Computed values

fluorinated α-Al2O3(0001), with 15.3 F per nm², ligand transfer F* + BCl3 → Cl* + BFCl2, which hands Cl to a top Al atom (originally bonded to 3 O and 3 F), 1.37 nm² cell by HSE06-D3(BJ)//r2SCAN+rVV10 (remark: r2SCAN+rVV10 missed its lab check on barriers; a surface atom is also pulled from its site) → activation barrier relative to the adsorbed state 2.76 eV, TS energy relative to separated reactants 2.37 eV, activation energy of the reverse reaction, measured from the adsorbed products 0.66 eV, overall activation barrier including product desorption (maximum energy increase from any state to a subsequent one) 2.76 eV
Cl-capped silicon (100)-(2×1) surface, one Cl on each atom of the dimers, reaction AsH3 → AsH2* + H* (opening one of the surface's Si-Si bonds), 1.18 nm² cell by HSE06-D3(BJ)//r2SCAN+rVV10 (remark: r2SCAN+rVV10 missed its lab check on barriers) → activation energy from the adsorbed state 1.93 eV, TS energy relative to separated reactants 1.73 eV
otherwise bare Ge(001)-(2×1) strained −3.0% in plane, reaction Cl* + H* → HCl(g) (recombinative desorption) at neighbouring atoms of two dimers in one row (Ge-Cl and Ge-H), 2.41 nm² cell by RPBE//r2SCAN+rVV10 (remark: r2SCAN+rVV10 missed its lab check on barriers; a state with two lone dangling bonds may have a lower, spin-polarized form) → forward activation energy 1.09 eV, reverse reaction barrier relative to the adsorbed product state 0.02 eV, effective energy barrier including the desorption step (largest climb from any state to any later state) 1.09 eV
pristine Mo(110), reaction BuPO3H2 → PC4H11O2* + O* (BuPO3H2 = butylphosphonic acid), 1.12 nm² cell by optB88-vdW//r2SCAN+rVV10 (remark: r2SCAN+rVV10 missed its lab check on barriers) → activation energy from the adsorbed state 0.75 eV, TS energy relative to separated reactants -1.09 eV